{"formula": "Mg₂SnGe₅O₈", "sg": "Pm", "xc": "PBEsol", "remark": "doubtful: the cell and its end members may not have kept one structure", "energy of mixing from MgSn3O4 and MgGe3O4 in the P21/m structure [meV/atom]": -0.134}
{"formula": "Mg₂Sn₃Ge₃O₈", "sg": "Pm", "xc": "PBEsol", "remark": "doubtful: the cell and its end members may not have kept one structure", "energy of mixing from MgSn3O4 and MgGe3O4 in the P21/m structure [meV/atom]": 4.471}
{"formula": "Mg2Sn5GeO8", "sg": "Pm", "xc": "PBE", "remark": "doubtful: it includes the strain energy of another functional's geometry", "energy of mixing from MgSn3O4 and MgGe3O4 in the P21/m structure [meV/atom]": 5.392}